DFT results

Crystal & Symmetry & System & Functional & Remark & Result & expt. \\
\hline
monoclinic LuC₂ & C2/c & - & HSE12s & - & calculated Eg 0.00 eV & LuC2 (I4/mmm): band gap = 0 eV (a metal, no gap) \\
hexagonal InB₂N₃ & P6₃/m & - & PET-OMAD-S (machine-learned potential) & doubtful: it includes the strain energy of another functional's geometry & E_f -0.60 eV atom⁻¹ & - \\
rhombohedral NaFe₂BiO₆ & R3 & NM calculation & DFT (r2SCAN) & - & density of states within about 0.2 eV of the Fermi energy 1.337 states/eV per atom; energy relative to the ferromagnetically initialized state 1277 meV per Fe atom & - \\
tetragonal ZrCd₂ & I4₁/amd & - & DFT (r2SCAN) & - & calculated density 8.197 g/cm3; nearest-neighbor distance averaged over all atoms 3.089 Å; a 4.372 Å; c lattice constant 26.80 Å; Cd-site bond length averaged over the 12 nearest neighbours 3.115 Å & - \\
orthorhombic TaMo₃ & Immm & - & BEEF-vdW & doubtful: it includes the strain energy of another functional's geometry & E_f -0.12 eV atom⁻¹ & - \\
MgHgZn4Te6 & P3m1 & - & DD-r2SCANH & - & calculated direct band gap 1.458 eV & - \\
tetragonal La₁₂Ga₃Al & P4/mmm & - & PET-OMat-S (machine-learned potential) & - & E_f -0.24 eV atom⁻¹ & - \\
Zr2CrAg & P4/mmm & -1% biaxial strain in the (001) plane & SevenNet-l3i5 (machine-learned potential) & - & volume per atom 18.4 Å³ per atom & - \\